Calculated properties

O_i near the SiO$_{2}$/4H-SiC(1-100) interface, 5.5 Å into the 4H-SiC from interface 2, bonded to 1 C + 1 Si at charge 0, bonded to 4 Si at charge -2, Fermi level at the VBM of 4H-SiC, against O2 molecules by HSE06 (remark: one site in one model; its depth differs with its charge; not checked against measurements) -> defect formation energy in charge state -2 6.32 eV
adsorbed AlClI on the Al-terminated ZrAl$_{3}$(110) slab in the D0₂₃ structure by optB88-vdW//rev-vdW-DF2 (remark: the same calculation in rev-vdW-DF2 missed its lab check) -> E$_{f}$ (vs. Al(s), HCl(g), HI(g), H$_{2}$(g)) -3.64 eV
a Ge vacancy near the interface of GeO2 on Ge(001), 0.9 Å into the Ge from interface 1, at a site bonded to 2 Ge + 2 O, Fermi level at the VBM of Ge, against Ge by HSE06 (remark: one site in one model; the defect moves or rebonds away from this site; not converged with the cell's size; not checked against measurements) -> defect formation energy in charge state -4 4.48 eV
N on O's site in amorphous Ga-Zn oxide (Ga:Zn = 1:2), at an O site originally bonded to Ga at 1.89 Å, Ga at 1.95 Å, Zn at 2.09 Å, Zn at 2.15 Å, Fermi level at the conduction band minimum, against ½N2 and ½O2 by HSE06 (remark: a learned potential made the glass; not checked against measurements, and a related check on crystals missed; a single hole may be bound too weakly; one site in one model; may include the glass's own relaxation) -> formation energy in charge state 0 4.29 eV
O-vacancy defect near the interface of an amorphous La$_{2}$O$_{3}$ film on amorphous SiO$_{2}$, 1.5 Å into the amorphous La$_{2}$O$_{3}$ from interface 2, site bonded to 4 La, E$_{F}$ at the VBM of amorphous La$_{2}$O$_{3}$, vs. O$_{2}$ molecules by HISS (remark: one site in one model; a nearby site is lower; a lower state of another sort isn't counted; a lower structure may be missing; not checked against measurements) -> defect formation energy in charge state +2 -1.66 eV
near-interface N vacancy in Si$_{3}$N$_{4}$/Si(111), 1.2 Å into a-Si$_{3}$N$_{4}$ from interface 1, 3 Si neighbors (E$_{F}$ = E$_{VBM}$ of Si, μ set by N$_{2}$ molecules) by r²SCAN (remark: one site in one model; the defect moves or rebonds away from this site; not checked against measurements) -> defect formation energy in charge state +1 2.85 eV
SiH3SiHSiH3 adsorbed on Si-terminated NbSi2(10-12) precovered with 7.8 CH3O per nm², 1.53 nm² cell by RPBE//rev-vdW-DF2 (remark: the same calculation in rev-vdW-DF2 missed its lab check on clean surfaces; the surface itself rearranges; the layer rearranges into a higher form than its reference, and a lower one may exist) -> reaction energy of formation from gaseous SiH$_{4}$ and gaseous H$_{2}$ 2.57 eV
Mo(N(CH3)2)3 adsorbed on Mo/Si-terminated tetragonal MoSi2(110) by rev-vdW-DF2 (remark: this method missed its lab check) -> E$_{f}$ (vs. Mo(s), CH$_{4}$(g), NH$_{3}$(g), H$_{2}$(g)) 3.41 eV
interstitial H2O (molecular or as 2 OH) in a-In-Ga-Zn-O with In:Ga:Zn = 2:1:2, at a site beside a void where it rests at charge 0 as two hydroxyls, with O bonded to Ga at 1.85 Å, Zn at 1.97 Å, and O bonded to Zn at 2.01 Å, In at 2.13 Å, Fermi level at the conduction band minimum, against water vapour by r²SCAN (remark: a learned potential made the glass; not checked against measurements, and a related check on crystals missed; without dispersion; one site in one model) -> formation energy in charge state 0 -1.13 eV
interstitial H atom in the vicinity of the a-ZrO$_{2}$/a-Al$_{2}$O$_{3}$ interface, d = 1.6 Å from interface 2 into a-ZrO$_{2}$, bonding: 1 O (q = +1), 2 Zr (q = -1), E$_{F}$ = VBM of a-ZrO$_{2}$, reference: molecular H$_{2}$ by r²SCAN (remark: one site in one model; the H stays a proton, with its electrons on the stack's own atoms; not checked against measurements) -> defect formation energy in charge state 0 1.92 eV
interstitial O near the Si(001)/HfSiO$_{4}$ interface, 7.1 Å into the amorphous HfSiO4 from interface 2, the lower (001) face of Si against HfSiO4, bonded to 1 Hf + 1 O at charge 0, bonded to 1 Hf + 1 Si at charge -2, Fermi level at the VBM of Si, against O2 molecules by HISS (remark: one site in one model; not checked against measurements) -> defect formation energy in charge state 0 1.53 eV, defect formation energy in charge state -2 -1.22 eV
Si on Al's site near the interface of amorphous Al2O3 on amorphous InGa3Zn2O8, 5.0 Å into the amorphous Al2O3 from interface 2, at a site bonded to 5 O, Fermi level at the VBM of amorphous InGa3Zn2O8, against Si and fcc Al by r²SCAN (remark: one site in one model; not checked against measurements) -> defect formation energy in charge state +1 -0.25 eV
CCHCH$_{2}$CHCCHCO/Pt(111) adsorption system by r2SCAN+rVV10//rev-vdW-DF2 (remark: the same calculation in rev-vdW-DF2 missed its lab check) -> reaction energy to form it from the gases CH$_{4}$, H$_{2}$O and H$_{2}$ 7.37 eV
adsorbed N(CH$_{3}$)$_{2}$ on RhAl(110) (mixed Al/Rh termination, Al precoverage 11.9 nm⁻²), cell cross-section 1.01 nm^2 by RPBE//rev-vdW-DF2 (remark: the same calculation in rev-vdW-DF2 missed its lab check on clean surfaces) -> reaction energy to form it from the gases CH$_{4}$, NH$_{3}$ and H$_{2}$ 1.54 eV, ΔE$_{ads}$ relative to the clean surface (positive = weaker adsorption) -1.02 eV
SiH2CH3 adsorbed on Si-terminated CoSi2(111) precovered with 3.4 (EtCp) per nm², 1.49 nm² cell by rev-vdW-DF2 (remark: this method missed its lab check on clean surfaces; the layer has a lower arrangement that the search missed) -> reaction energy to form it from the gases CH$_{4}$, SiH$_{4}$ and H$_{2}$ -0.22 eV
interstitial H near the interface of orthorhombic HfO2(100) on amorphous Al2O3, 6.3 Å into the orthorhombic HfO2 from interface 2, bonded to 1 O at charge +1, bonded to 2 Hf at charge -1, Fermi level at the VBM of orthorhombic HfO2, against H2 molecules by HSE06 (remark: one site in one model; the H stays a proton, with its electrons on the stack's own atoms; not checked against measurements) -> defect formation energy in charge state 0 2.87 eV